Task: estimate the r²SCAN result for Sr3CaIrO6 (No. 167).
Answer: magnetization M 0.09 μ_B/atom

Task: estimate the r²SCAN result for SrEuCu2Sn4 (No. 38).
Answer: magnetization M 0.00 μ_B/atom

Q: What does r2SCAN+U give for MgMn(SeO4)2 (I-4m2)?
A: The magnetization M is 0.00 μ_B/atom.

Task: estimate the r²SCAN result for MnCo3Al2 (No. 123).
Answer: magnetization M 0.00 μ_B/atom

Task: estimate the r²SCAN result for Ru4O3F9 (No. 1).
Answer: magnetization M 0.00 μ_B/atom

Q: What does r²SCAN give for EuBiVO5 (No. 2)?
A: The magnetization M is 0.88 μ_B/atom.

Q: What does r²SCAN give for SrNiPu2N4 (No. 63)?
A: The magnetization M is 0.75 μ_B/atom.

Q: What does r²SCAN give for LiVTe2 (No. 12)?
A: The magnetization M is 0.51 μ_B/atom.